First-principles data

Substitutional manganese on the gallium site complexed with substitutional calcium on the gallium site ($\mathrm{Mn_{Ga}}$–$\mathrm{Ca_{Ga}}$) in wurtzite gallium nitride (P6$_3$mc, no. 186) (charge 0, spin 3/2, about Cs symmetry, nucleus: Ga with 4 N at 1.93 to 1.95 Å, 3.23 Å from the atom with the most spin, mean of 2 alike) was studied in DD-PBE0 on HSE06 geometries (remark: the sign means little, as η is near 1), where its ⁶⁹Ga quadrupole coupling constant equals 4.27 MHz.

Li on Ga's site next to Zr on Ga's site in beta-Ga2O3 (C2/m) (charge 0, spin 1/2, on the Ga site with 4 O at a mean 1.84 Å and the Ga site with 6 O at a mean 2.00 Å, about C1 symmetry, nucleus: Ga with 4 O at 1.83 to 1.86 Å, 3.29 Å from the atom with the most spin) was studied in PBEsol on HSE06 geometries, where its ⁶⁹Ga quadrupole coupling constant equals 16.7 MHz and its spin density integrated over the atom's Voronoi cell equals -0.001 electrons.